DFT results

When the reaction [C6H6N]* + GaCl3 → Cl* + [C6H6N]GaCl2 at a full inhibitor layer of aniline (bound by aniline + OH* → C6H6N* + H2O; 4.2 per nm²), less one molecule per cell, on a-HfO2 slab with 6.7 surface OH per nm² (surface cell area 1.19 nm²) is calculated with rev-vdW-DF2//r2SCAN+rVV10 (remark: not checked against measurements; in the adsorbed product the ligand only bridges to the surface; one patch of a glass that a learned potential made), the ΔE_r for forming the adsorbed products from the non-interacting reactants is -0.79 eV.
When the reaction O-H* + Mo(NtBu)2(NMe2)2 → O-Mo(NtBu)2(NMe2)* + HNMe2 (with further changes of bonds; Mo(NtBu)2(NMe2)2 = bis(tert-butylimido)bis(dimethylamido)molybdenum) on H/O/TiN(111) with a full O layer on the next-layer N sites and an H:O ratio of 1:3, H sitting on O (surface cell area 1.62 nm²) is calculated with r2SCAN+rVV10 (remark: not checked against measurements; other bonds change too), the energy of the separated products relative to the separated reactants is -2.03 eV.
We ran rev-vdW-DF2//r2SCAN+rVV10 on the reaction O-H* + Hf(MeCp)2Me2 → O-Hf(MeCp)2Me* + CH4 (Hf(MeCp)2Me2 = dimethylbis(methylcyclopentadienyl)hafnium) on amorphous MoO3 surface bearing 4.1 OH groups per square nanometer, a model of the native oxide on Mo metal (surface cell area 1.46 nm²) (remark: not checked against measurements; one patch of a glass that a learned potential made) and found that its energy of the separated products relative to the separated reactants is -2.80 eV.
When the reaction HfCp(NMe2)3 → C11H22HfN3* + H* (by C-H scission; HfCp(NMe2)3 = (cyclopentadienyl)tris(dimethylamido)hafnium) at a full inhibitor layer of benzenethiol (bound by PhSH → C6H5S* + ½ H2; 1.9 per nm²), less one molecule per cell, on clean Ru(0001) (surface cell area 1.57 nm²) is calculated with rev-vdW-DF2//r2SCAN+rVV10 (remark: not checked against measurements; the inhibitors move aside, over an unknown barrier), the ΔE_r for forming the adsorbed products from the non-interacting reactants is -1.80 eV.
When the reaction O-H* + HfCl4 → O-HfCl3* + HCl at a full inhibitor layer of (dimethylamino)trimethylsilane (bound by SiMe3(NMe2) + H* → SiC3H9* + C2H7N; 2.8 per nm²) on wurtzite CoO(0001) with 5.7 bridging OH per nm² (a model of native cobalt oxide) (surface cell area 1.40 nm²) is calculated with HSE06-D3(BJ)//r2SCAN+rVV10 (remark: not checked against measurements; other bonds change too; the inhibitors move aside, over an unknown barrier), the energy of the separated products relative to the separated reactants is -0.29 eV.
We ran r2SCAN+rVV10 on the reaction Ru(cymene)(chd·H)* + H2 → RuH(cymene)* + chd·H2 on Si(100)-(2×1), with one H on each dimer atom, carrying the product of Si-H* + Ru(cymene)(chd) → Si-Ru(cymene)(chd·H)* (surface cell area 1.18 nm²) (remark: not checked against measurements; the gaseous product is hardly bound there; the precursor's own reaction is doubtful) and found that its ΔE_r for forming the adsorbed products from the non-interacting reactants is -0.33 eV.
When the reaction O-H* + Mo(MeCp)(CO)2(NO) → O-Mo(CO)2(NO)* + MeCpH (Mo(MeCp)(CO)2(NO) = dicarbonyl(methylcyclopentadienyl)(nitrosyl)molybdenum) at a full inhibitor layer of (dimethylamino)trimethylsilane (bound by SiMe3(NMe2) + H* → SiC3H9* + C2H7N; 2.8 per nm²), less one molecule per cell, on a-SiO2 slab with 4.1 surface OH per nm² (surface cell area 1.45 nm²) is calculated with optB88-vdW//r2SCAN+rVV10 (remark: not checked against measurements; includes a rearrangement of the surface; one patch of a glass that a learned potential made; the slab has a lower form), the ΔE_r for forming the adsorbed products from the non-interacting reactants is -0.20 eV.
When the reaction MoCl5 → MoCl4* + Cl* on clean Cu(110) (surface cell area 1.08 nm²) is calculated with optB88-vdW//r2SCAN+rVV10 (remark: not checked against measurements), the energy of the adsorbed products relative to the separated reactants, with surface annealing is -4.43 eV.
We ran rev-vdW-DF2//r2SCAN+rVV10 on the reaction MoO2Cl2 → MoO2Cl* + Cl* at a full inhibitor layer of aniline (bound by aniline → C6H6N* + ½ H2; 3.5 per nm²), less one molecule per cell, on W(110), with half a layer of O in threefold hollows (2×1) (1.70 nm² cell) (remark: not checked against measurements) and found that its ΔE_r for forming the adsorbed products from the non-interacting reactants is -1.89 eV.
When the reaction Hf(OtBu)4 → Hf(OtBu)3* + OtBu* (Hf(OtBu)4 = tetrakis(tert-butoxo)hafnium) on adsorbate-free amorphous Al2O3 (surface cell area 1.11 nm²) is calculated with r2SCAN+rVV10 (remark: not checked against measurements; one patch of a glass that a learned potential made), the ΔE_r for forming the adsorbed products from the non-interacting reactants is -4.83 eV.
We ran optB88-vdW//r2SCAN+rVV10 on the reaction InCp → C5H4In* + H* (by C-H scission; InCp = (cyclopentadienyl)indium) at a full inhibitor layer of (dimethylamino)trimethylsilane (bound by SiMe3(NMe2) → SiC5H14N* + ½ H2; 2.0 per nm²) on clean Mo(110) (surface cell area 1.54 nm²) (remark: not checked against measurements; the inhibitors move aside, over an unknown barrier) and found that its ΔE_r for forming the adsorbed products from the non-interacting reactants is -1.54 eV.